| formula | space group | case | theory | remark | result |
|---|---|---|---|---|---|
| B2 Pu1 Rh3 | P6/mmm, hexagonal | - | HISS | - | density of states within about 0.4 eV of the Fermi level 0.284 states/eV per atom; spin polarisation near the Fermi level 42.10 %; largest spin moment on one atom 5.225 μB |
| Ba2ZnHgO4 | P21/m | 2 + 2 superlattice | mBEEF | - | mean electron effective mass 0.66 electron masses |
| Ge1 La2 Lu2 O1 Si1 | I4mm, tetragonal | m/n superlattice, m = 1, n = 1 | r²SCAN | - | calculated band gap 0.0 eV |
| SnSb | Pmna | 2 + 2 superlattice | rSCAN | - | density of states within about 0.4 eV of the Fermi level 0.453 states/eV per atom |
| Mn2 S1 Se2 | - | nanosheet | rVV10 | - | net magnetic moment 1.6 μB per atom |
| Ge2 Hf6 N1 | P-31m, trigonal | - | r²SCAN | - | density 11.58 g/cm³; mean distance to the nearest neighbour 2.397 Å; lattice constant a 6.151 Å; lattice constant c 5.385 Å; mean distance from Hf to its 3 nearest neighbours 2.517 Å |
| ordered IrSn0.5Ge0.5 | Pmma, orthorhombic | m/n superlattice, m = 1, n = 1 | GGA-PBEsol | - | volume 18 Å³ per atom |
| ordered Y3Zn0.5Cd0.5N | P4/mmm, tetragonal | m/n superlattice, m = 1, n = 1 | HSE | - | density of states within about 0.4 eV of the Fermi level 0.665 states/eV per atom |
| ordered TaZrInAl0.5Ga0.5 | P4mm, tetragonal | m/n superlattice, m = 1, n = 1 | rMS-RPBEl | - | calculated band gap 0.0 eV |
| Bi1 Cd4 Cs4 P2 Sb1 | P4mm, tetragonal | m/n superlattice, m = 2, n = 2 | revTPSS | doubtful: it includes the strain energy of another functional's geometry | formation energy -0.3 eV per atom |
| Ga2 S1 Se2 | I41md, tetragonal | - | GGA-PBEsol | - | formation energy -0.6 eV per atom |
| niobium diselenide | P63mc, hexagonal | - | OFR2 | - | density of states within about 0.4 eV of the Fermi level 0.545 states/eV per atom |
| Hf8 Mo1 V1 | P21/m, monoclinic | m/n superlattice, m = 2, n = 2 | GGA-PBEsol | - | density of states within about 0.4 eV of the Fermi level 1.093 states/eV per atom; spin polarisation near the Fermi level -6.97 %; largest spin moment on one atom 1.165 μB |
| La2TeSO2 | Aem2 | 2 + 2 superlattice | HSE | - | calculated band gap 0.8 eV |
| Ag1 Au1 Pt6 | P4/mmm, tetragonal | m/n superlattice, m = 1, n = 1 | vdW-DF-cx | - | density of states within about 0.4 eV of the Fermi level 0.963 states/eV per atom |
| Ag1 Ba1 S2 | Cmcm, orthorhombic | - | GGA-PBEsol | - | calculated band gap 0.0 eV |